First-principles data

At the transition-state theory on RPBE//r²SCAN+rVV10 level, the reaction AsH3(g) → AsH2* + H* (dissociative adsorption) at the two atoms of one dimer (bare Si and bare Si) on clean Si(001)-2×1, calculated in a cell of four dimers (1.18 nm² cell) (remark: r2SCAN+rVV10 missed its lab check on barriers) shows a log₁₀ of the rate of crossing the barrier from the gas, per free site, in s⁻¹, at p = 1 Torr and T = 400 °C of 1.2, a log₁₀ of the rate of crossing the barrier from the gas, per free site, in s⁻¹, at p = 1 Torr and T = 600 °C of 1.5, a log₁₀ of the rate of crossing the barrier from the gas, per free site, in s⁻¹, at p = 1 Torr and T = 800 °C of 1.8, a log₁₀ of the rate of crossing the barrier from the gas, per free site, in s⁻¹, at p = 1 Torr and T = 1000 °C of 2.0, a log10 of the surface reaction rate constant in s⁻¹, starting from the adsorbed state, at 400 °C of 9.1 and a log10 of the surface reaction rate constant in s⁻¹, starting from the adsorbed state, at 600 °C of 9.9.